Compound, Symmetry, System, Functional, Result
Au2BaSi2, #69, -, r2SCAN, density of states within about 0.4 eV of the Fermi level 0.361 states/eV per atom; highest zone-centre vibration of the computed cell 296.2 cm⁻¹
ZnTi, #123, -, vdW-DF2, density of states within about 0.4 eV of the Fermi level 1.078 states/eV per atom; largest spin moment on one atom 0.000 μB
Al9WTi2, #69, -, BEEF-vdW, density of states within about 0.4 eV of the Fermi level 0.305 states/eV per atom
TaMo2AlB8, P6/mmm, -, MS-PBEl, density of states within about 0.4 eV of the Fermi level 0.297 states/eV per atom
RuPdCaSi2, #22, -, rMS-RPBEl, density of states within about 0.4 eV of the Fermi level 0.378 states/eV per atom
Sn6Cu3NiCo2, #148, under an applied pressure of 16 GPa, LDA, density of states within about 0.4 eV of the Fermi level 0.498 states/eV per atom
NbTa2C2N, #8, -, PBEsol, density of states within about 0.4 eV of the Fermi level 0.594 states/eV per atom; shear modulus (Hill average) 180.2 GPa; Young's modulus (Hill average) 454.4 GPa; highest zone-centre vibration of the computed cell 616.5 cm⁻¹; energy of mixing from Ta2NbN3 and Ta2NbC3 in the Amm2 structure -23.80 meV/atom; Poisson's ratio (Hill average) 0.261
HfCuO3, #161, -, PBEsol+SOC, "density of states within about 0.4 eV of the Fermi level 0.475 states/eV per atom; largest spin moment on one atom 0.582 μB; largest orbital moment on one atom, in size 0.081 μB"